DFT results

Crystal & Symmetry & Case & Theory & Remark & Result & measured \\
\hline
MgMnGe & P4/nmm, tetragonal & (001) slab, d$_{slab}$ = 6.4 Å & PBEsol & doubtful & DOS spin polarization near E$_{F}$ -39.74 % & - \\
TaMoSe$_{3}$Te & P3m1, trigonal & antimony dopant on a tellurium site, 1 in every 4 substituted & PBE+D3(BJ) & - & DOS within ~0.4 eV of E$_{F}$ 0.404 states/eV per atom & - \\
LuF$_{3}$ & P$\bar{3}$m1, trigonal & - & WC & - & mean atomic volume 13.9 Å³ per atom & - \\
ordered CdS$_{0.75}$Se$_{0.25}$ & P3m1, trigonal & indium dopant on a cadmium site (site 2 of 4), 25% In doping & MS2 & - & computed energy separation between the highest filled and lowest empty states 0.000 eV & - \\
β-NaFeO2-type MgSiN$_{2}$ & - & (100) slab, d$_{slab}$ = 13.2 Å & AM05 & - & computed bandgap 2.35 eV & bulk MgSiN2 (Pna21): band gap = 5.6 eV (X-ray emission and absorption) \\
C40 NbSi$_{2}$ & P6$_{2}$22, hexagonal & (0001) slab, d$_{slab}$ = 4.4 Å & PBE & - & average nearest-neighbor distance 2.585 angstrom; film thickness (nucleus to nucleus) 2.307 angstrom; shortest interatomic distance d$_{min}$ 2.585 angstrom & - \\
NbWSe4 & P-3m1 & V substituting for W, 1 in 6 & MACE-MPA-0 (machine-learned potential) & doubtful: it includes the strain energy of another functional's geometry & substitution energy E$_{sub}$ -0.41 eV & - \\
AuCu$_{2}$Sn & Amm2, orthorhombic & neutral gold vacancy, 32 atoms per supercell & BLYP & - & DOS within ~0.4 eV of E$_{F}$ 0.309 states/eV per atom & - \\